Crystal, Case, Method, Remark, C 1s XPS binding energy referred to the vacuum level of the surface before adsorption and calibrated to a single measured peak [eV]
amorphous SiO2 with 4.1 Si-CH3 groups/nm², "C atom (bonded to 3 H and C; C-C 1.50 Å) of intact adsorbed AlMe2(OiPr), coverage 0.69 per nm²", HSE06 ΔSCF on r2SCAN+rVV10 geometries, "its lab check passed, but had no case like this; one small patch, and a learned potential made the glass", 289.44